Simulation summary

Task: estimate the SCAN result for trigonal W$_{3}$NbSe$_{7}$Te (space group P3m1) (remark: doubtful: it includes the strain energy of another functional's geometry).
Answer: E$_{f}$ -0.53 eV per atom

Q: What does r2SCAN+rVV10 give for rhombohedral Mo$_{4}$TeS$_{7}$ (space group R3m)?
A: The E$_{f}$ is -0.95 eV per atom.

Task: estimate the PBEsol result for tetragonal NiFe$_{2}$Mn (space group P4/mmm) (remark: doubtful).
Answer: E$_{f}$ -0.01 eV per atom

Task: estimate the r2SCAN result for Gd2NiAl4Si2 (space group I4/mmm) (remark: doubtful: it includes the strain energy of another functional's geometry).
Answer: E$_{f}$ -0.63 eV per atom

Task: estimate the r2SCAN result for IrGa2O6 (space group Pnnm).
Answer: E$_{f}$ -1.37 eV per atom

Task: estimate the PET-OMat-S (machine-learned potential) result for hexagonal NbU$_{2}$ (space group P6/mmm).
Answer: E$_{f}$ 0.06 eV per atom

Task: estimate the HSE06 result for orthorhombic MgCd$_{3}$O$_{4}$ (space group Cmmm) (remark: doubtful: it includes the strain energy of another functional's geometry).
Answer: E$_{f}$ -1.44 eV per atom

Q: What does PBEsol give for AgCu8 (space group C2/m)?
A: The E$_{f}$ is 0.04 eV per atom.